Computed values

Compound	Symmetry	Theory	Remark	Result
Pt₂Si (diplatinum silicide)	#139	PBEsol + non-self-consistent spin-orbit coupling on rescaled r2SCAN geometries	not checked against measurements	bulk ballistic conductance per area at 300 K (along [110]) 0.515 ×10¹⁵ S/m²
Re (rhenium)	#194	r2SCAN	not checked against measurements	bulk ballistic conductance per area at 300 K (along [2-1-10]) 1.11 ×10¹⁵ S/m²